Calculated properties

PET-OMat-S (machine-learned potential) gives a Li(Ga) center in Be4ReGa (space group F-43m) (substituted fraction x = 1/8) a substitution energy of 0.54 eV.

PET-OMAD-S (machine-learned potential) predicts that Sn substituting for In in In2SbAs (space group P-4m2) (1 in 16) has a substitution energy of 0.30 eV.

PET-OMat-S (machine-learned potential) gives a Nb(Ti) center in half-Heusler TiFeSb (substituted fraction x = 1/8) a substitution energy of -0.01 eV.

DFT-PBEsol gives Hg substituting for In in InCu3O2 (space group R-3m) (1 in 4) a substitution energy of 0.38 eV.

r²SCAN+rVV10 gives Si substituting for Al (site 3 of 4) in TiMoAl4 (space group Amm2) (1 in 24) (remark: doubtful: it includes the strain energy of another functional's geometry) a substitution energy of 0.11 eV.

PET-OMat-S (machine-learned potential) predicts that Sb substituting for Zr in HfTiZr2O8 (space group C222) (1 in 6) has a substitution energy of 6.91 eV.

DFT-r2SCAN predicts that O substituting for N in ScTaN2 (space group P63/mmc) (1 in 16) has a substitution energy of -0.78 eV.

DFT-PBEsol gives Pb substituting for In in CuPt-ordered InGaAs2 (space group R3m) (1 in 7) (remark: doubtful) a substitution energy of 0.98 eV.

DFT-PBEsol gives a B(C) center in Ti4GaAlC2 (space group P-6m2) (substituted fraction x = 1/8) a substitution energy of 1.55 eV.

DFT-r2SCAN gives a Hf(Ta) center in TaNi3 (space group Pmmn) (substituted fraction x = 1/8) (remark: doubtful: it includes the strain energy of another functional's geometry) a substitution energy of -0.36 eV.

DFT-r2SCAN gives a Zn(Ni) center in V3Co2NiSi3 (space group P3m1) (substituted fraction x = 1/4) (remark: doubtful: it includes the strain energy of another functional's geometry) a substitution energy of 1.96 eV.

WC gives Y substituting for Sr in SrAl4 (space group I4/mmm) (1 in 5) (remark: doubtful: it includes the strain energy of another functional's geometry) a substitution energy of 0.22 eV.

r²SCAN+rVV10 predicts that Cd substituting for In in ZnInAlO4 (space group Imma) (1 in 4) (remark: doubtful: it includes the strain energy of another functional's geometry) has a substitution energy of 3.18 eV.

DFT-PBEsol predicts that a Te(P) center in zinc-blende GaP (substituted fraction x = 1/16) has a substitution energy of 1.53 eV.

PET-MAD-S 1.6 (machine-learned potential) gives a Bi(Sn) center (next to 4 Hf, 4 Ni and 2 Ti) in HfTiNi2Sn2 (space group Pmn21) (substituted fraction x = 1/8) a substitution energy of 0.80 eV.

DFT-PBE predicts that Pb substituting for In (site 1 of 2) in In2GaSb3 (space group P3m1) (1 in 8) (remark: doubtful: it includes the strain energy of another functional's geometry) has a substitution energy of 0.75 eV.

PBEsol+D3(BJ) gives N substituting for S in Zn2SSe (space group P63mc) (1 in 8) (remark: doubtful: it includes the strain energy of another functional's geometry) a substitution energy of 2.57 eV.

SevenNet-l3i5 (machine-learned potential) gives P substituting for Se (site 4 of 4) in InGa3Se4 (space group P3m1) (1 in 16) (remark: doubtful: it includes the strain energy of another functional's geometry) a substitution energy of 1.33 eV.

rev-vdW-DF2 predicts that an O(N) center (site 1 of 2) in BN (space group P-6m2) (substituted fraction x = 1/18) has a substitution energy of 1.35 eV.

MACE-MPA-0 (machine-learned potential) predicts that an In(Si) center (site 1 of 2) in MgZnSi2O6 (space group R3) (substituted fraction x = 1/8) has a substitution energy of 4.86 eV.

PET-OMat-S (machine-learned potential) predicts that a Cu(Sn) center (3-fold site) in SnZnSeTe (space group P3m1) (substituted fraction x = 1/8) (remark: doubtful: it includes the strain energy of another functional's geometry) has a substitution energy of 0.99 eV.

DFT (LDA) gives a C(P) center in TiAgZn3P4 (space group P-43m) (substituted fraction x = 1/16) (remark: doubtful: it includes the strain energy of another functional's geometry) a substitution energy of 2.81 eV.

DFT-PBEsol predicts that an O(N) center (next to 6 Hf) in Hf2Zr2N3 (space group R3m) (substituted fraction x = 1/12) has a substitution energy of -1.30 eV.

optB88-vdW gives a C(Se) center in PdTeSe (space group P3m1) (substituted fraction x = 1/9) a substitution energy of 4.47 eV.